Computed values

Q: What does DFT-PBEsol give for CoMoCu (P4/nmm) (constrained to the TiMoCu lattice)?
A: The frequency of the lowest Γ-point optical mode (negative values denote imaginary frequencies) is 86.67 cm^-1.

Q: What does DFT (LDA) give for RbInO2 (R-3m) (remark: doubtful: it includes the strain energy of another functional's geometry)?
A: The ΔH_f is -1.8 eV atom⁻¹.

Task: estimate the DFT (LDA) result for TiNbC2 (R3m).
Answer: near-Fermi-level density of states (DOS, window half-width ≈ 0.2 eV) 0.456 states/eV per atom and average Fermi velocity 3.304 10⁵ m/s

Experiment gives unstrained NbC0.5 (alloy, orthorhombic) a band gap of 0 eV (a metal, no gap).
Task: estimate the DFT-HSE06 result for Nb2C (P-3m1) (-2.4% uniaxial strain along [0001]).
Answer: calculated energy band gap 0.0 eV

Task: estimate the DFT-PBEsol result for Cs2MgI2Cl2 (I4/mmm) (-2.25% [100] uniaxial strain).
Answer: elastic strain energy 1.384 meV/atom and tension-positive uniaxial stress -0.538 GPa

Task: estimate the DFT-HSE06 result for manganese monosilicide (Pm-3m).
Answer: near-Fermi-level density of states (DOS, window half-width ≈ 0.2 eV) 0.669 states/eV per atom and average Fermi velocity 6.011 10⁵ m/s

Task: estimate the DFT (LDA) result for Y2O2BrI (P4mm) (remark: doubtful).
Answer: average electron effective mass 0.50 m_e

Task: estimate the DD-RSH-CAM result for Tl2CdZnF6 (Fm-3m) (constrained to the Cs2CdZnF6 lattice).
Answer: calculated lowest direct bandgap 6.799 eV